Calculated properties

Task: estimate the GGA-PBEsol result for Li6Au (Cmcm).
Answer: modulus of elasticity in shear 9 GPa and E 25 GPa